Computed values

crystal	space group	method	frequency of the lowest Γ-point optical mode (negative values denote imaginary frequencies) [1/cm]	mean clamped-ion dielectric constant	long-wavelength index of refraction (isotropic average)
K2LiInBr2Cl4	#1	PBEsol	26.96	2.611	1.616